Simulation summary

Calculations on MnGe3O8 (Cmmm) (temperature: 300) with r2SCAN yield a 4-phonon to total scattering rate ratio for heat-carrying modes (phonon BTE, r2SCAN, 300 K) of 2.5 % and a κ-weighted median phonon MFP (r2SCAN, BTE, 300 K) of 74.3 nm.
Calculations on Y₁₄N₉S₅ (R3̄m) with r2SCAN, for the best-conducting or the mean polarisation yield a lowest plasmon energy (best-conducting or mean polarization) of 1.99 eV.
With r2SCAN, we obtain for MgPtSn (F4̄3m) a lowest principal plasma energy of 7.36 eV, a middle principal plasma frequency normalised by the highest of 1, a solar absorptance of a flat surface of 24 %, a visible light transmittance of a film 10 nm thick of 61 %, a plasmonic FOM (−Re ε/Im ε) at 633 nm of 3.04 and a reflectivity R(λ = 633 nm) of 85 %.
Calculations on SrNi₂Ge (P6₃/mmc) with PBEsol yield a crystallographic density Dx of 6.18 g/cm^3 and a DOS(EF) of 0.58 per eV per atom.
Calculations on MgGe₂O₅ (Pnma) (temperature: 300) with r2SCAN yield a max. principal κL (300 K, BTE, r2SCAN) of 16.83 W/(m·K), an average lattice thermal conductivity κL at room temperature without isotope scattering (Boltzmann transport equation, r2SCAN) of 7.63 W/(m·K), a 4-phonon to total scattering rate ratio for heat-carrying modes (phonon BTE, r2SCAN, 300 K) of 9.4 %, a κ-weighted median phonon MFP (r2SCAN, BTE, 300 K) of 16.2 nm, a κL along a at room temperature (BTE, r2SCAN) of 2.96 W/(m·K) and a b-axis lattice thermal conductivity at room temperature from the Boltzmann transport equation with r2SCAN of 16.83 W/(m·K).
Calculations on the (100) surface of Os3Al2Ge3 (P-4n2) with r2SCAN yield a surface energy γ of 2.24 J/m2.
With r2SCAN+U+rVV10, we obtain for La₃CuO₆ (P2/m) a V/N of 14.7 Å³ per atom.
With HSE06, we obtain for Sr3SiO5 (P4/ncc) a computed bandgap energy of 5.56 eV.